DFT results

We ran r2SCAN with semicore states on an O atom (bonded to 1 In and 2 Ga at 1.86 to 2.16 Å) in amorphous InGaZnO₄ with a low mass density of 4.75 g cm⁻³ (defect-free, quenched sample 2) (remark: such values missed their lab check; a learned potential made the glass) and found that its ¹⁷O QCC (C_Q) is 5.02 MHz.